First-principles data

| crystal | space group | case | theory | remark | magnetization M [μB/atom] |
|---|---|---|---|---|---|
| TaCo<sub>3</sub>Zn<sub>2</sub> | P4/mmm | - | HSEsol | doubtful: the cell isn't fully relaxed | 0.7 |
| DyTi<sub>2</sub>Co<sub>2</sub> | I4/mmm | under uniaxial strain of -1.5% in the [100] direction | BEEF-vdW | - | 1.0 |
| SrTiF<sub>5</sub> | C2/c | pressurized to 3 GPa | r2SCAN+D3(BJ) | - | 0.1 |
| Na<sub>4</sub>Ni<sub>5</sub>Pd | Cm | - | HISS | - | 0.5 |